When Sn on the Ni site at the (110) twin boundary in MnP-type NiSi (substituting for Ni 2.7 Å from the boundary plane, one solute atom per 0.68 nm²) is calculated with DFT (r2SCAN) (remark: not checked against measurements), the segregation energy from a substitutional site in bulk NiSi (negative if bound) is -0.30 eV.